{"formula": "Mn₂SCl₂", "sg": "P-3m1", "xc": "r2SCAN+rVV10", "hole mass (in the ab plane) [m_e]": 1.2, "hole mass (along c) [m_e]": 31}
{"formula": "FrEuBr3", "sg": "Cmcm", "xc": "r2SCAN+rVV10", "hole mass (along a) [m_e]": 24, "hole mass (along c) [m_e]": 24}
{"formula": "CoTa₂O₆", "sg": "P321", "xc": "r2SCAN+U", "hole mass (in the ab plane) [m_e]": 20, "hole mass (along c) [m_e]": 4.7}
{"formula": "PdP₂O₆", "sg": "Pmna", "xc": "r2SCAN meta-GGA", "hole mass (along b) [m_e]": 4.1, "hole mass (along c) [m_e]": 4.9}
{"formula": "Ga₂CrNpO₈", "sg": "Cmmm", "xc": "r2SCAN meta-GGA", "hole mass (along a) [m_e]": 5.2, "hole mass (along b) [m_e]": 5.8}
{"formula": "HfZrO₄", "sg": "P-1", "xc": "r2SCAN meta-GGA", "hole mass (at 2° from b) [m_e]": 1.5, "hole mass (at 3° from c) [m_e]": 2.2, "hole mass (at 2° from the normal to the bc plane) [m_e]": 17}
{"formula": "WMoTe₃Se", "sg": "P3m1", "xc": "r2SCAN+rVV10", "hole mass (in the ab plane) [m_e]": 0.55}
{"formula": "Rb2CdGeTe4", "sg": "I-42m", "xc": "r2SCAN+rVV10", "hole mass (in the ab plane) [m_e]": 0.84, "hole mass (along c) [m_e]": 0.98}
{"formula": "HoTm5N6", "sg": "C2/m", "xc": "r2SCAN meta-GGA", "hole mass (along [10−1]) [m_e]": 0.47, "hole mass (along [101]) [m_e]": 0.48, "hole mass (along b) [m_e]": 0.48}
{"formula": "PbBiO₂At", "sg": "I4mm", "xc": "r2SCAN meta-GGA", "hole mass (in the ab plane) [m_e]": 0.41}
{"formula": "Ba5PtSe4", "sg": "I4/mmm", "xc": "r2SCAN+rVV10", "hole mass (in the ab plane) [m_e]": 0.53, "hole mass (along c) [m_e]": 38}
{"formula": "ZnFe(CO₃)₂", "sg": "P-1", "xc": "r2SCAN+U", "hole mass (at 12° from the normal to the bc plane) [m_e]": 24, "hole mass (at 6° from [011]) [m_e]": 41}
{"formula": "C₈H₁₃CdCl₂N₅O₄", "sg": "P-1", "xc": "r2SCAN+rVV10", "hole mass (at 11° from a) [m_e]": 13, "hole mass (at 4° from c) [m_e]": 47}
{"formula": "BaCu₂Se₂", "sg": "I4/mmm", "xc": "r2SCAN meta-GGA", "hole mass (in the ab plane) [m_e]": 1.4, "hole mass (along c) [m_e]": 1.3}
{"formula": "Rb₃Dy₂YS₆", "sg": "C2/m", "xc": "r2SCAN+rVV10", "hole mass (along b) [m_e]": 0.66, "hole mass (along a) [m_e]": 0.66, "hole mass (normal to the ab plane) [m_e]": 4.5}
{"formula": "C₈H₁₃NO₆", "sg": "P2₁", "xc": "r2SCAN+rVV10", "hole mass (along b) [m_e]": 12}
{"formula": "RbIF4", "sg": "C2/c", "xc": "r2SCAN meta-GGA", "hole mass (along b) [m_e]": 2.3, "hole mass (along c) [m_e]": 7.1}
{"formula": "CaY₂Te₄", "sg": "Imma", "xc": "r2SCAN+rVV10", "hole mass (along b) [m_e]": 0.48, "hole mass (along c) [m_e]": 0.68, "hole mass (along a) [m_e]": 0.76}
{"formula": "C6ON4", "sg": "P21/c", "xc": "r2SCAN+rVV10", "hole mass (along b) [m_e]": 3.1, "hole mass (at 6° from [10−1]) [m_e]": 4.8, "hole mass (at 21° from [101]) [m_e]": 9.3}
{"formula": "chalcopyrite ZnSnSb₂", "xc": "r2SCAN+rVV10", "hole mass (in the ab plane) [m_e]": 0.26, "hole mass (along c) [m_e]": 0.28, "observed": "hole mass = 0.25 m_e (300 K, third valence band (p3)), hole mass = 0.031 m_e (valence band A)"}
{"formula": "K₂Ti(BO₃)₂", "sg": "R-3m", "xc": "r2SCAN meta-GGA", "hole mass (in the ab plane) [m_e]": 1.1, "hole mass (along c) [m_e]": 45}
{"formula": "Cs₄HCl₂F", "sg": "P2/m", "xc": "r2SCAN+rVV10", "hole mass (along b) [m_e]": 5.7, "hole mass (at 17° from c) [m_e]": 7.8, "hole mass (at 17° from the normal to the bc plane) [m_e]": 9.9}
{"formula": "KYZnBr₆", "sg": "P-31c", "xc": "r2SCAN+rVV10", "hole mass (in the ab plane) [m_e]": 4.0, "hole mass (along c) [m_e]": 13}
{"formula": "Y₆RhBr₁₀", "sg": "P-1", "xc": "r2SCAN+rVV10", "hole mass (at 4° from c) [m_e]": 0.60, "hole mass (at 16° from [1−10]) [m_e]": 2.8, "hole mass (at 22° from the normal to the bc plane) [m_e]": 5.5}